crystal, space group, case, functional, remark, cell spin magnetic moment [μB], maximum atom-resolved spin moment [μB]
SrZrO3, Imma, "Bi substituting for Zr, 1 in 6", GGA-PBE, doubtful, 0.499, 0.063
H2NiO2, "P-3m1, #164", "neutral oxygen vacancy (VO), +0.75% biaxial strain in the (0001) plane, 45-atom supercell", GGA-PBEsol, -, 18, 1.599
Cd5STe4, "Cm, #8", "bismuth-for-tellurium substitution (BiTe) (site 1 of 4), 1/12 substitution", LAK, "doubtful: the moment doesn't fit the electron count, so bands are partly filled on this k-mesh", 0.556, 0.229
titanium dioxide (TiO2), "P3121, #152", "nitrogen-for-oxygen substitution (NO), 1/18 substitution", GGA-PBE, -, 1, 0.561